With r2SCAN+U, at the excited state's structure, we obtain for Y$_{2}$Si$_{4}$CN$_{6}$ in P2$_{1}$/c (site: Y2) a depth of Ce³⁺'s 5d level below the conduction band of 0.83 eV.
Calculations on Tl$_{2}$LaCl$_{5}$ in Pnma with r2SCAN+U, at the excited state's structure yield a depth of Ce³⁺'s 5d level below the conduction band of 0.68 eV.